At the r2SCAN with semicore states level, an In atom (bonded to 6 O at 2.11 to 2.25 Å) in a-In-Ga-O (cation ratio In:Ga = 3:1) (defect-free, quenched sample 6) (remark: such values missed their lab check, which had only other elements; a learned potential made the glass) shows a quadrupole coupling constant C_Q of ¹¹⁵In of 153 MHz.
At the r²SCAN level, C on Si's site in Si2ON2 (Cmc21) (remark: this charge state isn't settled) shows a carbon Bader net charge at a total defect charge of -4 of -0.74 e.